Compound & Space group & System & Method & Work function Φ [eV] \\
\hline
TiRu2Si & Fm-3m & (110) surface, 14.7 Å film & r2SCAN+SOC & 4.34 \\